Task: estimate the r2SCAN result for GaAsP2O8 (space group C2/c).
Answer: magnetic moment per atom 0.00 μB/atom

Task: estimate the optB86b-vdW result for (NF4)(BF4) (space group P-43m).
Answer: magnetic moment per atom 0.00 μB/atom

Q: What does r2SCAN give for LiScS2 (space group R-3m)?
A: The magnetic moment per atom is 0.00 μB/atom.

Task: estimate the r2SCAN result for Zr2NSe (space group P63/mmc).
Answer: magnetic moment per atom 0.00 μB/atom

Task: estimate the r2SCAN+rVV10 result for NaLi4InO4 (space group Pmmn).
Answer: magnetic moment per atom 0.00 μB/atom

Task: estimate the r2SCAN+rVV10 result for YB2C (space group P42/mbc).
Answer: magnetic moment per atom 0.00 μB/atom

Task: estimate the optB86b-vdW result for Bi2Ge2S5 (space group P-3m1).
Answer: magnetic moment per atom 0.00 μB/atom

Q: What does r2SCAN+rVV10 give for RbIBr2 (space group Pnma)?
A: The magnetic moment per atom is 0.00 μB/atom.